Calculated properties

- gas-phase reaction RhI3 + NH3 → RhI2(NH2) + HI: CCSD(T)//PBE0-D3(BJ) (remark: not checked against measurements; the saddle lies below the separated products; the barrier from the reactants' complex may be much higher) single-step enthalpy barrier at 298 K from separated reactants 58.2 kJ mol⁻¹
- vapor-phase ligand metathesis of SiHCl₃ with AlI₃ giving SiHCl₂I and AlClI₂: CCSD(T)//ωB97X-D3(BJ) (remark: not checked against measurements; its basis overbinds saddles with such heavy atoms, so the barrier is probably too low) ΔH‡ (298 K, singlet path, vs. separated reactants) 61.1 kJ mol⁻¹
- the gas-phase reaction MoOCl4 + SiH(OSiH3)3 → MoO(Si(OSiH3)3)Cl3 + HCl, second reactant: a molecular model of a hydride; surface modeled: silica: PW6B95-D3(BJ)//ωB97X-D3(BJ) (ωB97X-V for some structures) (remark: not checked against measurements) ΔH‡ (298 K, singlet path, vs. separated reactants) 94.5 kJ mol⁻¹
- gas-phase reaction P(NiPr2)3 → P(NHiPr)(NiPr2)2 + propene: ωB97M-V//PBE0-D3(BJ) (remark: not checked against measurements) Δ‡H at 298 K (one step) 271.1 kJ mol⁻¹, one-step free-energy barrier, ΔG‡, at T = 298 K and p = 1 bar 270 kJ mol⁻¹, one-step free-energy barrier, ΔG‡, at T = 500 K and p = 1 bar 269 kJ mol⁻¹, one-step free-energy barrier, ΔG‡, at T = 700 K and p = 1 bar 268 kJ mol⁻¹
- gas-phase reaction PH2(NiPr2) → PH2(NHiPr) + propene: PBE0-D3(BJ) (remark: not checked against measurements) Δ‡H at 298 K (one step) 274.2 kJ mol⁻¹, molar entropy of activation for one step at 298 K and 1 bar 1 J/(mol K)
- silyl-transfer reaction Nb(CH₃O)₅ + Si₂H₆ → Nb(CH₃O)₄(SiH₃) + SiH₃OCH₃ in the gas phase: PW6B95-D3(BJ)//ωB97X-D3(BJ) (remark: not checked against measurements) ΔH‡ (298 K, singlet path, vs. separated reactants) 63.5 kJ mol⁻¹
- gas-phase reaction GaH2(NHMe) → GaH + MeNH2: ωB97M(2)//PBE0-D3(BJ) (remark: not checked against measurements) Δ‡H at 298 K (one step) 264.1 kJ mol⁻¹
- gas-phase reaction Zn(OMe)2 + H2S → Zn(OMe)(SH) + MeOH: ωB97M-V//PBE0-D3(BJ) (remark: not checked against measurements; the reactants first form a complex; the barrier from the reactants' complex may be much higher) single-step enthalpy barrier at 298 K from separated reactants -18.5 kJ mol⁻¹, one-step Gibbs activation energy at 298 K and 1 bar with respect to the free reactants 23 kJ mol⁻¹, one-step Gibbs activation energy at 500 K and 1 bar with respect to the free reactants 52 kJ mol⁻¹, one-step Gibbs activation energy at 700 K and 1 bar with respect to the free reactants 82 kJ mol⁻¹
- the gas-phase reaction Al(CH2CHCH2)Cl2 → Al(CH2CHCH)Cl + HCl: rev-vdW-DF2//PBE0-D3(BJ) (remark: the same calculation in ωB97M-V missed its lab check on main-group barriers; the saddle lies below the separated products) one-step enthalpy of activation, 298 K 205.2 kJ mol⁻¹
- the gas-phase abstraction GeCl4 + H → GeCl3 + HCl: PBE0-D3(BJ)//ωB97X-D3(BJ) (remark: the same calculation in ωB97M-V missed its lab check on activation energies) activation enthalpy at 298 K relative to the separated reactants on the doublet surface 24.3 kJ mol⁻¹
- gas-phase reaction TiI4 + NH3 → TiI3(NH2) + HI: PBE0-D3(BJ) (remark: not checked against measurements; the saddle lies below the separated products; the barrier from the reactants' complex may be much higher) single-step enthalpy barrier at 298 K from separated reactants 53.9 kJ mol⁻¹, entropy of activation at 298 K and 1 bar (elementary step, from separated reactants) -124 J/(mol K)
- gas-phase reaction CH3CH(CH3)NCHCH3 → CH3CHCH2 + CH3CHNH: PBE0-D3(BJ) (remark: the same calculation in ωB97M-V missed its lab check on main-group barriers) one-step enthalpy of activation, 298 K 263.9 kJ mol⁻¹, S(TS) − S(reactants) at 298 K and 1 bar, single step 3 J/(mol K)